DFT results

Formula  Space group  System  Theory  Remark  γ$_{surf}$ [J m⁻²]
NbO(PO$_4$)  I$\bar{4}$m2  (332) facet  r²SCAN  perhaps lowered by a distortion  1.28
Mn4GaSb  P-6m2  (0001) surface  r²SCAN  -  0.89